Calculated properties

According to r²SCAN+rVV10, tetragonal TiAl (110) on an InSe (0001) (P6₃/mmc) substrate (remark: this method failed a lab check: work of separation) has a work of separation of 1.18 J/m².
At the r²SCAN+rVV10 level, Pb (001)/LaOBr (001) (remark: this method failed a lab check: a work of adhesion's change between two substrates) shows a work of separation of 0.230 J/m², a work of adhesion (at most twice the metal's surface energy) of 0.235 J/m² and a contact angle of 120 degrees.
At the r²SCAN+rVV10 level, P63/mmc LiNbO2(0001) on Cmcm Ta3N5(001) shows a work of separation of 1.99 J/m², a shortest distance across of 1.91 Å and an interface dipole of -2.27 eV.
At the r²SCAN+rVV10 level, cubic VFeSb (110) on a cubic Y₃Al₅O₁₂ (110) substrate shows a work of separation of 1.96 J/m², a shortest distance across of 1.86 Å and an interface dipole of 0.924 eV.
According to r²SCAN+rVV10, F-43m BAs(110) on P42/nmc ZrO2(001) has a work of separation of 1.28 J/m², a shortest distance across of 1.44 Å and an interface dipole of 1.04 eV.
According to r²SCAN+rVV10, F-43m ZnSe(110) on P-4m2 Si3Ge(110) [diamond structure (100)], fit 2 has a work of separation of 0.822 J/m², a shortest distance across of 2.29 Å and an interface dipole of 0.194 eV.
At the r²SCAN+rVV10 level, Im-3m Nb(100) on Pmc21 ScAlN2(010) [wurtzite (10-10)] (remark: this method failed a lab check: work of separation) shows a work of separation of 2.59 J/m².
According to r²SCAN+rVV10, cubic BaZrO₃ (110) on a cubic ZnGa₂O₄ (110) substrate, lattice match 2 has a work of separation of 2.66 J/m², a shortest distance across of 1.91 Å and an interface dipole of -1.36 eV.
At the r²SCAN+rVV10 level, tetragonal InGaAs₂ (112) [zincblende (110)] on a tetragonal BaSrTi₂O₆ (100) [perovskite (110)] substrate shows a work of separation of 1.02 J/m², a shortest distance across of 1.95 Å and an interface dipole of 1.03 eV.
According to r²SCAN+rVV10, tetragonal MgH₂ (110) on a tetragonal InGaAs₂ (100) [zincblende (110)] substrate has a work of separation of 0.526 J/m², a shortest distance across of 1.63 Å and an interface dipole of -0.167 eV.
At the r²SCAN+rVV10 level, cubic ZrO₂ (110) on an orthorhombic Zn₂SnO₄ (010) [spinel (110)] substrate, lattice match 3 shows a work of separation of 2.65 J/m², a shortest distance across of 2.01 Å and an interface dipole of -1.50 eV.
At the r²SCAN+rVV10 level, P63/mmc Ti(0001) on P6222 NbSi2(10-11) shows a work of separation of 4.34 J/m², a shortest distance across of 2.41 Å and a contact potential of -0.402 eV.
According to r²SCAN+rVV10, cubic Ir (110) on a monoclinic SrNb₂O₆ (010) substrate (remark: this method failed a lab check: work of separation) has a work of separation of 1.71 J/m².
According to r²SCAN+rVV10, rhombohedral PdCoO₂ (0001) on a cubic RuSi (100) substrate (remark: this method failed a lab check: work of separation) has a work of separation of 4.69 J/m².
At the r²SCAN+rVV10 level, cubic LaMg (111) on a rhombohedral HgIn (011̄2) substrate shows a work of separation of 2.16 J/m², a shortest distance across of 2.99 Å and a contact potential of -1.61 eV.
According to r²SCAN+rVV10, orthorhombic Sc₂Te₃ (001) on a cubic Xe (110) substrate has a work of separation of 0.242 J/m², a shortest distance across of 3.39 Å and an interface dipole of 0.801 eV.
At the r²SCAN+rVV10 level, cubic LaSb (100) on a hexagonal WSe₂ (0001) substrate (remark: this method failed a lab check: work of separation) shows a work of separation of 0.411 J/m².
At the r²SCAN+rVV10 level, orthorhombic CaAg (010) on a tetragonal CdAs₂ (100) substrate, lattice match 2 (remark: this method failed a lab check: work of separation) shows a work of separation of 1.60 J/m².
According to r²SCAN+rVV10, hexagonal CoSn (101̄0) on a trigonal Ge₂As₂Te₅ (0001) substrate (remark: this method failed a lab check: work of separation) has a work of separation of 1.07 J/m².
At the r²SCAN+rVV10 level, Im-3m Li(110) on P4/mbm Hf3Si2(100) shows a work of separation of 1.94 J/m², a shortest distance across of 2.52 Å and a contact potential of -0.114 eV.
According to r²SCAN+rVV10, cubic Ba₂MgWO₆ (100) on a cubic Si (100) substrate has a work of separation of 1.72 J/m², a shortest distance across of 1.69 Å and an interface dipole of -3.83 eV.
At the r²SCAN+rVV10 level, orthorhombic SiS₂ (110) on a hexagonal MoTe₂ (0001) substrate, lattice match 2 shows a work of separation of 0.188 J/m², a shortest distance across of 3.55 Å and an interface dipole of -0.100 eV.
At the r²SCAN+rVV10 level, tetragonal InGaAs₂ (100) [zincblende (110)] on a tetragonal Cu₂HgSiTe₄ (001) substrate shows a work of separation of 0.500 J/m², a shortest distance across of 2.32 Å and an interface dipole of -0.00177 eV.
At the r²SCAN+rVV10 level, rhombohedral RbSmS₂ (0001) on a cubic SrF₂ (111) substrate shows a work of separation of 0.209 J/m², a shortest distance across of 3.00 Å and an interface dipole of -0.400 eV.
At the r²SCAN+rVV10 level, hexagonal MgMoN₂ (101̄0) on a tetragonal AgInS₂ (103) substrate shows a work of separation of 1.36 J/m², a shortest distance across of 2.45 Å and an interface dipole of -1.46 eV.
At the r²SCAN+rVV10 level, P-43m Cu3TaTe4(110) on I-42d CuGaS2(101) shows a work of separation of 0.652 J/m², a shortest distance across of 2.16 Å and an interface dipole of -0.997 eV.
At the r²SCAN+rVV10 level, orthorhombic K₂Se₃ (110) on a monoclinic BiVO₄ (110) substrate shows a work of separation of 0.444 J/m², a shortest distance across of 2.62 Å and an interface dipole of -0.435 eV.
At the r²SCAN+rVV10 level, cubic Li (111) on a tetragonal Ta₂Ni (110) substrate shows a work of separation of 2.54 J/m², a shortest distance across of 2.75 Å and a contact potential of -1.05 eV.
According to r²SCAN+rVV10, Ni (001)/CaSnO₃ (001) (remark: this method failed a lab check: a work of adhesion's change between two substrates) has a work of separation of 2.18 J/m², a work of adhesion (at most twice the metal's surface energy) of 2.18 J/m² and a contact angle of 105 degrees.
According to r²SCAN+rVV10, hexagonal Mg (0001) on a tetragonal ZnGeP₂ (101) substrate (remark: this method failed a lab check: work of separation) has a work of separation of 1.33 J/m².
According to r²SCAN+rVV10, P63/mmc Hf(0001) on F-43m SiGe(110) (remark: this method failed a lab check: work of separation) has a work of separation of 3.49 J/m².
At the r²SCAN+rVV10 level, I4/mcm Ta2B(101) on Fm-3m Pt(110), fit 4 shows a work of separation of 7.06 J/m², a shortest distance across of 2.10 Å and a contact potential of -1.80 eV.